[HSE06 hybrid DFT] 4H-silicon carbide in P63mc, #186, Re_{Si}, on the 2b site with 4 C neighbours at a mean 1.89 Å: zero phonon line (hole capture at charge 0) = 1.93 eV, relaxation energy (hole capture at charge 0) = 0.26 eV, mean phonon energy (hole capture at charge 0) = 86 meV, lower bound on the Huang Rhys factor (hole capture at charge 0) = 3.1, classical barrier to nonradiative capture (hole capture at charge 0) = 2.64 eV, emission peak if radiative (hole capture at charge 0) = 1.67 eV
[a mean-field microkinetic model on r2SCAN+rVV10//rev-vdW-DF2 (worse than guessing on published processes)] thermal ALD of RuAl on Al-terminated RuAl(100) from RuCp2, then Al(CH3)3, doses: 10 Pa for 2 s then 100 Pa for 10 s, with 5 s purges (remark: this model missed its lab check; the model has no sink for the precursor's carbon, so any that stays limits growth; no growth of RuAl, with solid C favoured; that may be false, as this functional puts deposition too far uphill; the co-reactant alone keeps depositing its own metal; not yet steady): net Al growth per cycle (300 °C) = 0.78 atoms/nm², net Ru growth per cycle (300 °C) = 0.013 atoms/nm²
[r2SCAN+rVV10] bare TiN(100) surface, surface N atom (bonded to 5 Ti, and to Hf of the adsorbate; level with the adsorbate-free surface's top heavy atom) beside the adsorbed product of the step HfCl3* → HfCl2* + Cl* (earlier: HfCl4 dissociates at its bond to Cl), coverage 0.86 per nm² (remark: the product may have lower forms): shortest bond length N-Ti = 2.05 Å, longest bond length N-Ti = 2.23 Å, bond length N-Hf (to the adsorbate) = 1.99 Å
[scalar-relativistic PBE0] an isolated pair of neutral Mg and Nb atoms, lowest electronic state found, head-on collision, by centre-of-mass energy (remark: not checked against measurements): distance of closest approach (at 1 eV) = 2.124 Å, distance of closest approach (at 3 eV) = 1.908 Å, distance of closest approach (at 10 eV) = 1.600 Å, distance of closest approach (at 30 eV) = 1.299 Å, distance of closest approach (at 100 eV) = 0.992 Å, distance of closest approach (at 300 eV) = 0.719 Å
[ωB97M-V without VV10//ωB97X-D3(BJ)] gaseous SnHI3, name: hydridotriiodotin (remark: not checked against measurements): mean static electronic polarizability = 21.9 Å³
[r2SCAN-D4//ωB97X-D3(BJ)] dissociative electron capture by gaseous CF3CH=CHF to yield CHFCHCF2 and F⁻, parent molecule: (E)-1,3,3,3-tetrafluoropropene (remark: not checked against measurements): thermochemical threshold energy at 0 K = 1.44 eV
[a collision-limit estimate on r2SCAN-D4//PBE0-D3(BJ)] gas-phase reaction [La(NEt2)3]2 → 2 La(NEt2)3 (remark: not checked against measurements): log10 of an upper bound on the high-pressure rate constant in s⁻¹ (200 °C) = 0.1, log10 of an upper bound on the high-pressure rate constant in s⁻¹ (300 °C) = 3.8, log10 of an upper bound on the high-pressure rate constant in s⁻¹ (400 °C) = 6.4
[DFT-LDA] ilmenite-type KTaO3, stress-free (remark: not checked against measurements; the ilmenite-type cell's phonons weren't tested): energy relative to the perovskite phase = 383.5 meV per formula unit
[rev-vdW-DF2] conversion of adsorbed CH2CHCHCH2O and adsorbed oxygen into adsorbed CH2CHCHCHO and adsorbed OH on Rh(111) (remark: not checked against measurements): reaction energy (each species adsorbed separately) = -0.27 eV
[r2SCAN with HSE06 band edges] gallium arsenide, H_{i}, in the growth that favours it most, with chemical potentials relative to the elements of -0.71 eV for H (remark: not checked against measurements): formation energy with Fermi level at valence band top (charge +1) = 1.46 eV, formation energy with Fermi level at valence band top (charge -1) = 3.18 eV, formation energy with Fermi level in mid gap = 2.14 eV
[ωB97X-D3(BJ)] gaseous AlH2⁻, singlet, anion of: aluminium dihydride: Hirshfeld charge on the Al atom = -0.44 e, Hirshfeld charge on each H atom = -0.28 e
[optB88-vdW//rev-vdW-DF2] elementary step *Co(tmeda)Cl2 + *Al(CH3)2Cl → *Co(tmeda)Cl + *Al(CH3)2Cl2 on CoAl(110) (Al/Co-terminated), tmeda: tetramethylethylenediamine (remark: the same calculation in rev-vdW-DF2 missed its lab check; close to its periodic image, so may depend on the cell's size; only an estimate, as no saddle converged; further bonds break past the saddle): activation barrier from the separately adsorbed reactants = 0.53 eV
[r2SCAN+rVV10] PCl3 on the bare (001) surface of TiSi2 in the C54 structure, coverage 0.64 per nm², intact (remark: not checked against measurements; the thin slab distorts; the surface is metastable, as it has a lower form; at best metastable, as a reacted form is lower in r2SCAN+rVV10): adsorption energy (negative if bound) = -1.36 eV
[HSE06 hybrid DFT] silicon, N_{Si}-Al_{Si} complex, charge -1, spin 1/2, about Cs symmetry, nucleus: Si with 4 Si at 2.35 to 2.36 Å, 3.77 Å from the atom with the most spin (remark: the isotropic part lacks core polarization): isotropic ²⁹Si hyperfine coupling a = -31.8 MHz, axial ²⁹Si hyperfine coupling b (A∥ = a + 2b) = -3.43 MHz
[r2SCAN+rVV10] clean Si(001)-2×1, with one Ge atom in the nearest like top site that isn't bonded to the site, reaction SiH2Cl2(g) → SiHCl2* + H* (dissociative adsorption) at the two atoms of one dimer (bare Si and bare Si), 2.36 nm² cell (remark: this method missed its lab check on barriers): activation barrier (from the adsorbed state) = 0.25 eV, transition-state energy (relative to the separated reactants) = -0.25 eV, reverse barrier = 2.12 eV, overall barrier (largest rise from any state to a later one) = 0.25 eV
[r2SCAN-D4//ωB97X-D3(BJ)] gaseous ReO2H, name: hydridodioxorhenium (remark: not checked against measurements; the double hybrid and the other functionals disagree; a ground state's spin is unsure): vertical ionization energy = 10.26 eV
[LAK + defect scattering theory] molybdenum in Im-3m, #229, Cl_{i}: residual resistivity in the dilute limit = 13.9 μΩ cm per at.%
[RPBE on rescaled rev-vdW-DF2 geometries] single Mn dopant replacing a host atom 4.6 Å under the Ta(110) surface (remark: the same calculation in rev-vdW-DF2 missed its lab check on pure metals; a lower magnetic state may have been missed): substitution energy (Mn taken from a free Mn atom, Ta returned to solid Ta) = -3.23 eV
[transition-state theory on HSE06-D3(BJ)//r2SCAN+rVV10] amorphous SiO2 with 4.1 OH per nm², MoO2Cl2 adsorbed on a full inhibitor layer of butanoic acid (bound by nPrCOOH + OH* → C4H7O2* + H2O; 3.4 per nm²), 1.45 nm² cell (remark: not checked against measurements; one patch of a glass that a learned potential made; the slab has a lower form; with estimated vibrations): Arrhenius activation energy of molecular desorption (400 °C) = 0.84 eV, log10 of the rate constant of molecular desorption in s⁻¹ (250 °C) = 9.8, log10 of the rate constant of molecular desorption in s⁻¹ (400 °C) = 11.7, log10 of the rate constant of molecular desorption in s⁻¹ (550 °C) = 12.8
[B2GP-PLYP-D3(BJ)//ωB97X-D3(BJ)] the gas-phase dissociative electron attachment e⁻ + CoCl(tmeda) → Co(tmeda)⁻ (as loosely held pieces) + Cl, tmeda: tetramethylethylenediamine (remark: not checked against measurements): thermochemical threshold energy at 0 K = 5.13 eV
[ωB97M-V//ωB97X-D3(BJ)] the gas-phase dissociative ionization e⁻ + CFI2 → CI2 + F⁺ + 2 e⁻ (remark: not checked against measurements): thermochemical threshold energy at 0 K = 21.81 eV
[transition-state theory on r2SCAN+rVV10] bare W(110) surface, diethyl disulfide adsorbed, 1.13 nm² cell, gas at 10 Pa (remark: a lower, reacted state exists): log10 of the equilibrium fractional coverage by the intact molecule, ignoring reactions (250 °C) = 0.0
[RPBE-D3//r2SCAN+rVV10] H2O adsorbed on fluorinated monoclinic HfO2(001) with 7.6 bridging F per nm², coverage 0.95 per nm², intact (remark: not checked against measurements; one of several forms of this termination; the surface is metastable, as it has a lower form): adsorption energy (negative if bound) = -1.02 eV
[ωB97M-V/SMD//B3LYP-D4] transition state 2 for aqueous-phase rupture of the Sn–O bond by F⁻ in a Sn(OH)3-OSn(OH)3 cluster representing SnO2, no further explicit waters, etchant at 1 mol/L, a path on which the metal first binds the new group; at this point: Sn-O breaks: Sn-O Wiberg bond order (bond to the leaving group) = 0.06, intrinsic atomic orbital charge on the central Sn = 2.03 e, intrinsic atomic orbital charge on the leaving O = -1.10 e
[r2SCAN-D4//ωB97X-D3(BJ)] gas-phase dissociative attachment (e + SnH2(CO) → CO + SnH2⁻) (remark: not checked against measurements): thermochemical threshold energy at 0 K = -0.73 eV
[ωB97M-V//ωB97X-D3(BJ)] gaseous FCO, name: fluoroformyl radical: C 2s share of the orbital emptied by vertical ionization = 28 %, O 2p share of the orbital emptied by vertical ionization = 28 %, C 2p share of the orbital emptied by vertical ionization = 24 %, F 2p share of the orbital emptied by vertical ionization = 14 %, share of the orbital emptied by vertical ionization that lies outside the free atoms' occupied shells = 5 %, root-mean-square radius of the orbital emptied by vertical ionization = 1.3 Å
[HSE06 on r2SCAN+rVV10 geometries] non-polar orthorhombic HfO2 (space group Pbcn) doped with 6.25 cat.% Gd and charge-balanced by oxygen vacancies on 1.56% of oxygen sites, stress-free, one quasi-random Hf30Gd2O63 cell (remark: not checked against measurements; 4f levels left out): highest filled level relative to the polar Pca21 phase's (aligned at the anions) = -0.27 eV, lowest empty level relative to the polar Pca21 phase's (aligned at the anions) = -0.20 eV
[DD-RSH-CAM] HZO in P-1, #2, N_{O}, an ordered alloy, on the 2i site with 1 Hf + 2 Zr + 1 O neighbours at a mean 2.20 Å (remark: this method missed its lab check on levels): zero phonon line (electron capture at charge 0) = 3.66 eV, relaxation energy (electron capture at charge 0) = 1.22 eV, mean phonon energy (electron capture at charge 0) = 54 meV, lower bound on the Huang Rhys factor (electron capture at charge 0) = 22.5, classical barrier to nonradiative capture (electron capture at charge 0) = 1.23 eV, emission peak if radiative (electron capture at charge 0) = 2.45 eV
[rev-vdW-DF2//r2SCAN+rVV10] amorphous MoO3 with 4.1 OH per nm² (a model of molybdenum's native oxide), reaction O-H* + Mo(cht)(CO)3 → O-Mo(CO)3(cht·H)* (Mo(cht)(CO)3 = tricarbonyl(cycloheptatriene)molybdenum), 1.46 nm² cell (remark: r2SCAN+rVV10 missed its lab check on barriers; an electron probably moves on adsorption; its electronic state is in doubt; one patch of a glass that a learned potential made): activation barrier (from the adsorbed state) = 2.06 eV
[DFT-LDA] wurtzite AlN with 16.7% Mg and 16.7% Zr on the cation sublattice, (0001) film at -1% biaxial strain, one quasi-random Al32Mg8Zr8N48 cell, single domain (remark: not checked against measurements): elastic constant C11 = 307 GPa, elastic constant C12 = 151 GPa, elastic constant C13 = 129 GPa, elastic constant C33 = 243 GPa, elastic constant C44 = 87 GPa
[r2SCAN-D4//ωB97X-D3(BJ)] the gas-phase dissociative electron attachment e⁻ + In(OEt) → In⁻ + OEt (remark: not checked against measurements; an atom's spin-orbit lowering may be too small; a structure keeps a stray imaginary mode): thermochemical threshold energy at 0 K = 2.81 eV
[r2SCAN meta-GGA] silicon-doped tetragonal-phase ZrO2 (P42/nmc), doping level 18.8% of cation sites, stress-free, one quasi-random Zr26Si6O64 cell (remark: the same calculation in r2SCAN+rVV10 missed its lab check; the monoclinic phase is strongly distorted; a more distorted form of the stress-free monoclinic phase is lower; the tetragonal cell is distorted, and is tetragonal only on average): energy relative to the monoclinic phase = -62.7 meV per formula unit